Calculated properties

We ran PBE on the Mo₂WSi₆ (001) surface (space group C222, No. 21) (13.2 Å slab) (remark: doubtful: it includes the strain energy of another functional's geometry) and found that its surface energy is 1.9 J m-2.
When the (010) surface of Ge5C3 (space group Cm) (8.4 Å film) is calculated with PBEsol, the surface energy is 0.5 J m-2.
We ran r2SCAN on the Ga₃Zr (100) surface (space group I4/mmm, No. 139) (3.9 Å slab) (remark: doubtful: it includes the strain energy of another functional's geometry) and found that its surface energy is 1.5 J m-2.
We ran PBE+D3(BJ)+U on the wurtzite ZnO (101̄0) surface (8.4 Å slab) (remark: doubtful: it includes the strain energy of another functional's geometry) and found that its surface energy is 1.2 J m-2.
We ran PBEsol on the ZrHfC₂ (110) surface (space group P4/mmm, No. 123) (9.3 Å slab) and found that its surface energy is 1.9 J m-2.
We ran PBEsol+D3 on the GaIn₄As₂Sb₃ (010) surface (space group Cm, No. 8) (4.4 Å slab) (remark: doubtful: it includes the strain energy of another functional's geometry) and found that its surface energy is 0.5 J m-2.
When the Ga₂PSb (112̄0) surface (space group P3m1, No. 156) (4.1 Å slab) is calculated with MACE-MPA-0 (machine-learned potential), the surface energy is 0.4 J m-2.
We ran vdW-DF-cx on the Al₃Ag (001) surface (space group C2/m, No. 12) (14.9 Å slab) (remark: doubtful: it includes the strain energy of another functional's geometry) and found that its surface energy is 1.1 J m-2.
We ran MACE-MPA-0 (machine-learned potential) on the AlPt (110) surface (space group P4/mmm, No. 123) (4.5 Å slab) and found that its surface energy is 1.0 J m-2.
We ran r2SCAN on the CoB (001) surface (space group Pnma, No. 62) (3.9 Å slab) (remark: doubtful: it includes the strain energy of another functional's geometry) and found that its surface energy is 3.3 J m-2.
When the cubic double perovskite NbYBa₂O₆ (110) surface (12.0 Å slab) is calculated with r2SCAN, the surface energy is 1.4 J m-2.
When the NiFe₂ (110) surface (space group I4/mmm, No. 139) (8.6 Å slab) is calculated with PBEsol, the surface energy is 2.8 J m-2.